Simulation summary

Calculations on Ga<sub>2</sub>ZnS<sub>4</sub> (No. 111) with DFT (r2SCAN) yield an electronic permittivity of 5.55, a lowest optical vibration at Γ of 99 cm⁻¹ and a highest vibration at Γ, with the longitudinal shift of 392 cm⁻¹.